With HSE06 hybrid DFT, we obtain for Pb substituting for Fe (site 2 of 2) in RbKFe2Se4 in C2 (1 in 8) a unit-cell parameter a of 7.798 Å, a b lattice parameter of 11.95 Å, a unit-cell edge length c of 6.086 Å, an average distance from the dopant site to its 4 nearest neighbors of 2.706 Å and a per-atom volume change ΔV/V$_0$ of 4.940 %. With r2SCAN meta-GGA, we obtain for Mg$_{15}$Sb in P$\bar{6}$m2, hexagonal a unit-cell parameter a of 6.373 Å and a unit-cell edge length c of 10.28 Å. Calculations on S substituting for N (site 5 of 5) in V2W4CN5 in P3m1 (5% S) with r2SCAN meta-GGA yield a unit-cell parameter a of 2.827 Å and an average distance from the dopant site to its 6 nearest neighbors of 2.518 Å. Calculations on As substituting for P (site 1 of 2) in Sr3Al2P4 in C2/c (1 in 16) with r2SCAN meta-GGA yield a unit-cell parameter a of 13.23 Å, a b lattice parameter of 10.20 Å, a unit-cell edge length c of 6.686 Å, an average distance from the dopant site to its 2 nearest neighbors of 2.512 Å and a per-atom volume change ΔV/V$_0$ of 0.488 %. Calculations on MgLaSn in P$\bar{6}$2m, hexagonal with r2SCAN meta-GGA yield a unit-cell parameter a of 7.966 Å and a unit-cell edge length c of 4.675 Å. Calculations on the point defect Ti$_\text{V}$ (site 1 of 3) in V$_5$Rh$_4$Pd in P4/mmm, tetragonal (20% Ti substitution) with r2SCAN meta-GGA yield a unit-cell parameter a of 2.740 Å, a unit-cell edge length c of 18.33 Å, an average distance from the dopant site to its 12 nearest neighbors of 2.716 Å and a per-atom volume change ΔV/V$_0$ of 1.935 %. Calculations on K$_4$OBr$_2$ in I4/mmm, tetragonal with r2SCAN meta-GGA yield a unit-cell parameter a of 5.146 Å and a unit-cell edge length c of 16.52 Å. In experiments on it, a = 5.145, c = 16.527 Å (anti-K2NiF4 type). Calculations on Pt2CuAl2 in P4/mbm with r2SCAN meta-GGA yield a unit-cell parameter a of 7.255 Å and a unit-cell edge length c of 2.806 Å. Calculations on FeCo4 in I4/m with r2SCAN meta-GGA yield a unit-cell parameter a of 6.300 Å, a unit-cell edge length c of 2.807 Å, a theoretical density of 8.694 g/cm3, a mean NN distance of 2.427 Å and a shortest interatomic distance d$_{min}$ of 2.425 Å. With GGA-PBEsol, we obtain for HfCuSn in P4/nmm, tetragonal a unit-cell parameter a of 3.967 Å and a unit-cell edge length c of 6.936 Å. Calculations on the point defect Ga$_\text{Au}$ (next to 2 Si) in Ba$_2$Au$_3$Si in Pmm2, orthorhombic (substituted fraction x = 1/12) with r2SCAN meta-GGA yield a unit-cell parameter a of 4.634 Å, a b lattice parameter of 4.506 Å, a unit-cell edge length c of 8.024 Å, an average distance from the dopant site to its 2 nearest neighbors of 2.446 Å and a per-atom volume change ΔV/V$_0$ of 0.095 %. Calculations on Nb2W2Mo3C7 in P3m1 with r2SCAN meta-GGA yield a unit-cell parameter a of 2.947 Å and a unit-cell edge length c of 19.90 Å. Calculations on a (100) film of PdZrSb2 (about 8 Å thick (on the ordered crystal's own axes)) with GGA-PBEsol yield a unit-cell parameter a of 4.229 Å, a b lattice parameter of 9.215 Å, a mean NN distance of 2.775 Å and a vertical height h between the lowest and highest atoms of 6.835 Å. Calculations on ordered AlP$_{0.4}$As$_{0.2}$Sb$_{0.4}$ in Imm2, orthorhombic with HSE06 hybrid DFT yield a unit-cell parameter a of 4.091 Å, a b lattice parameter of 20.48 Å and a unit-cell edge length c of 5.780 Å. Calculations on Rh substituting for Co in Mn2CoAl in P4mm (1 in 8) with r2SCAN meta-GGA yield a unit-cell parameter a of 2.971 Å, a unit-cell edge length c of 5.925 Å, an average distance from the dopant site to its 14 nearest neighbors of 2.730 Å and a per-atom volume change ΔV/V$_0$ of 1.438 %. With HSE06 hybrid DFT, we obtain for the point defect Ge$_\text{Sb}$ (site 2 of 2) in ordered Rb$_{0.5}$K$_{0.5}$SbS$_2$ in C2, monoclinic (substituted fraction x = 1/8) a unit-cell parameter a of 8.921 Å, a b lattice parameter of 9.804 Å, a unit-cell edge length c of 6.856 Å, an average distance from the dopant site to its 4 nearest neighbors of 2.409 Å and a per-atom volume change ΔV/V$_0$ of -0.176 %.